First-principles data

Task: estimate the PET-MAD-S 1.6 (machine-learned potential) result for FrScTe2 (space group P6_3/mmc, hexagonal).
Answer: K0 30 GPa

Q: What does DFT (PBEsol) give for LiAgIn2Se3S (space group P1, triclinic)?
A: The K0 is 43 GPa.